Within hybrid DFT (HSE06), rhombohedral AgNO3 (lunar caustic) (R-3c) is found to have a calculated band gap of 3.6 eV.
Within r2SCAN+D4, rhombohedral HfMoO7Te (R3) is found to have a volume of 18 Å³ per atom.
cubic Cs3As (tricesium arsenide) (Fm-3m) was studied in r2SCAN+rVV10, where its density equals 4.74 g/cm³, its energy above competing phases equals 9 meV/atom and its cohesive energy equals 1.80 eV/atom.
monoclinic UO2Cl (P2_1/m) was studied in r2SCAN+rVV10, where its density equals 7.71 g/cm³ and its cohesive energy equals 6.31 eV/atom.
KCrSe2 (R-3m) was studied in r2SCAN+rVV10, where its bulk modulus equals 52 GPa, its shear modulus equals 33 GPa and its Young's modulus equals 82 GPa.
anti-bixbyite triberyllium diphosphide (compare: elements) was studied in DFT (PBEsol), where its band gap in PBEsol equals 0.71 eV.
rhombohedral SbCN3 (R-3c) was studied in DFT (r2SCAN), where its energy of formation equals 0.3 eV per atom.
monoclinic VZn3SiN5 (P2_1) was studied in DFT (r2SCAN), where its net moment equals 0.0 μB per atom.